DFT results

Mg4Ag2Au3 (C2/m) | r2SCAN meta-GGA | incompressibility 87 GPa
monoclinic Sr6AsP2Cl3 (C2/m) | HSE06 hybrid DFT | theoretical smallest direct gap 2.28 eV | theoretical band gap in the presence of spin-orbit coupling 2.06 eV
orthorhombic GaIrHf (Pnma) | r2SCAN meta-GGA | E_form -0.9 eV/atom
monoclinic RuCoF5 (C2/c) | r²SCAN+U shifted to the HSE06 gap | theoretical onset–gap separation (E_onset − E_gap) 0.05 eV | photon energy at which the direct absorption coefficient reaches 10 μm⁻¹ 4.17 eV | optical absorption coefficient for vertical transitions at a wavelength of 589 nm 0.00 per μm | photovoltaic efficiency limit of a 0.5 μm film from direct optical transitions 4.3 %
VSiSb (P4/nmm) | r2SCAN meta-GGA | theoretical band gap in the presence of spin-orbit coupling 0.00 eV
rhombohedral C18H48GeSi4 (R3) | r²SCAN+rVV10 | average atomic basin volume of germanium from Bader analysis 25.7 Å3 | average atomic basin volume of silicon from Bader analysis 7.9 Å3 | average atomic basin volume of carbon from Bader analysis 12.0 Å3 | average atomic basin volume of hydrogen from Bader analysis 7.1 Å3
La2MgO4 (I4/mmm) | HSE06 hybrid DFT | theoretical energy gap 3.8 eV
YIrB4 (Cmmm) | r2SCAN meta-GGA | ρ × λ (worst axis) 26.5 ×10⁻¹⁶ Ω m²
rhombohedral Zn16NiY2 (R3m) | r2SCAN meta-GGA | number of electrons in occupied 4d states per Y atom 3.0 | EF-referenced center of mass of the occupied Y 4d partial DOS -2.05 eV | number of electrons in occupied 3d states per Ni atom 9.1 | EF-referenced center of mass of the occupied Ni 3d partial DOS -1.47 eV | number of electrons in occupied 3d states per Zn atom 10 | EF-referenced center of mass of the occupied Zn 3d partial DOS -7.69 eV
cubic Fr2PoBr6 (Fm-3m) | r²SCAN+rVV10 | mean atomic volume 37 A^3/atom
monoclinic Zr6GeAs3P2 (C2/m) | r2SCAN meta-GGA | theoretical energy gap 0.0 eV
trigonal TcTlLiF6 (P-31c) | r2SCAN meta-GGA | size of the spin moment per technetium atom with spin-orbit interaction included 1.73 μ_B